Computed values

| Crystal | Space group | Theory | Remark | E_f [eV atom⁻¹] |
|---|---|---|---|---|
| ScHfP2 | P4/mmm | HSE06 hybrid DFT | - | -1.57 |
| Ti6Si2C | P4/mmm, #123 | optPBE-vdW | - | -0.53 |
| strontium aluminum carbide SrAl2C2 | P-3m1, #164 | DFT-LDA | doubtful: it includes the strain energy of another functional's geometry | -0.15 |
| Sn6SiO8 | F-43m, #216 | SOGGA11 | doubtful: it includes the strain energy of another functional's geometry | -1.23 |
| Ca3GeF2 | Cmcm, #63 | DFT (PBEsol) | - | -2.23 |
| Cr-Co compound CrCo2 | P63/mmc, #194 | r2SCAN meta-GGA | - | 0.39 |
| Ca-La-Pd-Cu compound CaLaPdCu | F-43m, #216 | DFT-LDA | - | -0.39 |
| Nb4AuAlC2 | P-6m2 | PET-MAD-S 1.6 (machine-learned potential) | - | -0.55 |
| Mn2NiSi | P4/mmm | PET-OMat-S (machine-learned potential) | - | -0.31 |
| copper indium germanide Cu5InGe | P4/mmm, #123 | r2SCAN meta-GGA | - | 0.08 |
| ScAlPAs | P3m1, #156 | DFT-LDA | - | -0.64 |
| calcium sulfide Ca6S5 | C2/m, #12 | DFT (PBEsol) | - | -1.99 |
| LaSbO4 | C2/c | r2SCAN meta-GGA | doubtful: it includes the strain energy of another functional's geometry | -2.52 |
| ordered NiGe0.5Si0.5 | Pmc21, #26 | HSE06 hybrid DFT | - | -0.41 |
| Na2YBiTeSe3 | Pm, #6 | r2SCAN+D3(BJ)-ATM | - | -1.35 |
| strontium scandium tantalum oxide Sr2ScTaO6 | R-3, #148 | HSE06 hybrid DFT | - | -3.33 |